Calculations on NiB in Cmcm with r2SCAN-L yield a density of states within about 0.4 eV of the Fermi energy of 0.311 states/eV per atom. With SCAN+rVV10, we obtain for neutral Al(Rh) in BaRhAl6 in P4/mmm, #123 (32-atom cell) a density of states within about 0.4 eV of the Fermi energy of 0.307 states/eV per atom. Calculations on neutral v(W) in W2Si in I4/mcm, #140 (24-atom cell) with r²SCAN yield a density of states within about 0.4 eV of the Fermi energy of 0.516 states/eV per atom. With r2SCAN+D3(BJ)-ATM, we obtain for Ca2AgZn4Ge3 in P-4m2 a density of states within about 0.4 eV of the Fermi energy of 0.242 states/eV per atom. With PBEsol, we obtain for Si substituting for Ga in Rh7Ga in Fm-3m (1 in 4) a density of states within about 0.4 eV of the Fermi energy of 1.032 states/eV per atom. With r²SCAN, we obtain for WNb6 in C2/m, #12 a density of states within about 0.4 eV of the Fermi energy of 1.200 states/eV per atom. Calculations on neutral v(Pd) (12-fold site) in Pd5SnSe in P4/mmm, #123 (28-atom cell) with mBEEF yield a density of states within about 0.4 eV of the Fermi energy of 0.570 states/eV per atom. With HSE06, we obtain for neutral Bi(S) in RhBiS2 in R-3m, #166 (28-atom cell) (remark: doubtful) a density of states within about 0.4 eV of the Fermi energy of 0.215 states/eV per atom. Calculations on S(P) in In3PSb2 in P-3m1, #164 (1 in 4) with HISS yield a density of states within about 0.4 eV of the Fermi energy of 0.376 states/eV per atom. With PBEsol, we obtain for La3In4Ge in I4/mcm, #140 a density of states within about 0.4 eV of the Fermi energy of 0.642 states/eV per atom. With r²SCAN, we obtain for V2Ni9Ga in P4/mmm a density of states within about 0.4 eV of the Fermi energy of 0.822 states/eV per atom and a spin polarization ratio near the Fermi energy of 33.42 %. Calculations on YRhAuAg in Pmmm with HSE06 (remark: doubtful) yield a density of states within about 0.4 eV of the Fermi energy of 0.168 states/eV per atom. With GAM, we obtain for neutral v(Au) in AgAu2InSb2 in P-4m2, #115 (24-atom cell) a density of states within about 0.4 eV of the Fermi energy of 0.403 states/eV per atom. With HSE06, we obtain for Ti4AlC2S in P-6m2 a density of states within about 0.4 eV of the Fermi energy of 0.239 states/eV per atom. With SG4, we obtain for Pt2NiGa in P4/mmm a density of states within about 0.4 eV of the Fermi energy of 0.819 states/eV per atom. With BEEF-vdW, we obtain for neutral H(i) in LaScCu4 in P6/mmm, #191 (24-atom cell) a density of states within about 0.4 eV of the Fermi energy of 0.728 states/eV per atom. With r²SCAN, we obtain for V3Mn2Co in P4/mmm, #123 (remark: doubtful) a density of states within about 0.4 eV of the Fermi energy of 0.854 states/eV per atom, a spin polarization ratio near the Fermi energy of 9.97 % and a largest local spin magnetic moment μ_spin of 2.414 μ_B. With PBEsol, we obtain for Ni(Fe) in Sc2FeCo3 in R-3m, #166 (1 in 4) a density of states within about 0.4 eV of the Fermi energy of 1.160 states/eV per atom, a spin polarization ratio near the Fermi energy of -18.88 %, a cell spin magnetic moment of 8.055 μ_B and a largest local spin magnetic moment μ_spin of 1.668 μ_B. Calculations on ordered Cu4Sn0.5Ge0.5 in P422, #89 with r²SCAN yield a density of states within about 0.4 eV of the Fermi energy of 0.282 states/eV per atom and an isotropic Young's modulus in the Voigt–Reuss–Hill (VRH) scheme of 74.31 GPa. With r²SCAN, we obtain for Os substituting for Ru in RuSn2 in I4/mcm (25% Os) a density of states within about 0.4 eV of the Fermi energy of 0.606 states/eV per atom. With HSE06, we obtain for Ti6AuGa5 in Immm a density of states within about 0.4 eV of the Fermi energy of 0.584 states/eV per atom. With LDA, we obtain for CaTi2O4 in Cmcm a density of states within about 0.4 eV of the Fermi energy of 0.435 states/eV per atom. With r²SCAN, we obtain for ZrIrCuAl in F-43m, #216 a density of states within about 0.4 eV of the Fermi energy of 0.585 states/eV per atom. With rev-vdW-DF2, we obtain for neutral H(i) in Ti6GaSn2 in P31m, #157 (27-atom cell) a density of states within about 0.4 eV of the Fermi energy of 0.893 states/eV per atom. With SCAN+rVV10, we obtain for Cr3Co5 in Cmmm, #65 (remark: doubtful) a density of states within about 0.4 eV of the Fermi energy of 0.930 states/eV per atom, a spin polarization ratio near the Fermi energy of -2.09 % and a largest local spin magnetic moment μ_spin of 2.696 μ_B. Calculations on Pb(Al) (8-fold site) in Rh3CoAl4 in P4/mmm, #123 (1 in 16) with r²SCAN yield a density of states within about 0.4 eV of the Fermi energy of 0.305 states/eV per atom, a spin polarization ratio near the Fermi energy of 24.10 % and a largest local spin magnetic moment μ_spin of 0.835 μ_B. Calculations on Nb(V) (site 2 of 2) in V3Mo8 in C2/m, #12 (1 in 9) with HISS yield a density of states within about 0.4 eV of the Fermi energy of 0.409 states/eV per atom. Calculations on WTi8CrC10 in C2/m with HSE06 yield a density of states within about 0.4 eV of the Fermi energy of 0.133 states/eV per atom, a spin polarization ratio near the Fermi energy of -6.85 % and a largest local spin magnetic moment μ_spin of 2.446 μ_B. Calculations on neutral v(Ga) in Ba2RhPdGa in P4/nmm, #129 (30-atom cell) with LDA yield a density of states within about 0.4 eV of the Fermi energy of 0.486 states/eV per atom. Calculations on 4Hb-TaSe2 in P63/mmc with r2SCAN+D3(BJ) yield a density of states within about 0.4 eV of the Fermi energy of 0.530 states/eV per atom. Calculations on Ti5O in C2/c, #15 with r2SCAN+D3(BJ)-ATM yield a density of states within about 0.4 eV of the Fermi energy of 0.761 states/eV per atom. With optB88-vdW, we obtain for Cd(Ti) (next to 9 Pd and 5 Ti) in Ti3Pd5 in P4/mmm, #123 (8.33% Cd) a density of states within about 0.4 eV of the Fermi energy of 0.704 states/eV per atom.